Simulation summary

compound	space group	system	functional	result
CsRbCr2Br6	Cc	-	r2SCAN+rVV10	density 4.33 g/cm³; energy above competing phases 1 meV/atom; cohesive energy 3.24 eV/atom
TiNiGe	P6_3mc	non-spin-polarized	r2SCAN meta-GGA	formation energy -0.70 eV/atom
SrCuSi2O6	P-1	-	r2SCAN meta-GGA	formation energy -2.67 eV/atom
CuMnI3	C2221	-	r2SCAN+rVV10	formation energy -0.52 eV/atom